Crystal & Case & Theory & Remark & Barrier height from the adsorbed reactant to the transition state [eV] \\
\hline
Ir(CH2CHCH2)3* dissociation to Ir(CH2CHCH2)2(CH2CCH2)* + H* on CH3C/Ir(111) with 5.0 CH3C species/nm² & slab area 1.61 × 10⁻¹⁴ cm² per cell & RPBE//rev-vdW-DF2 & the barrier may be too low, as DFT didn't follow the whole path; the reactant is unbound in this method, so this means little & 0.56 \\
the reaction Rh(CH2CHCHCH2)(Cp)* → Rh(CH2CHCHCH2)* + (Cp)* on Rh(111) precovered with 10.2 O per nm² & 1.57 nm² cell & r2SCAN+rVV10//rev-vdW-DF2 & the same calculation in rev-vdW-DF2 missed its lab check on clean surfaces' barriers; an adsorbate's ring lies on the surface, and has nearly left its metal; the saddle has no imaginary mode on a rigid slab; the slab's lower magnetic state isn't used & 0.25 \\